{"compound": "(11-23)-oriented TlZn2AuO4 surface", "space_group": "R-3m, No. 166", "method": "r²SCAN", "specific surface energy [J/m²]": 0.94}
{"compound": "Mg2SiO4", "space_group": "P-3m1", "system": "(11-21) surface", "method": "r²SCAN", "remark": "may be polar", "specific surface energy [J/m²]": 1.64}
{"compound": "(311)-oriented manganese ditelluride surface", "space_group": "Fd-3m, No. 227", "method": "r²SCAN", "specific surface energy [J/m²]": 0.38}
{"compound": "(210)-oriented Co2Be surface", "space_group": "Pnma, No. 62", "method": "r²SCAN", "specific surface energy [J/m²]": 2.27}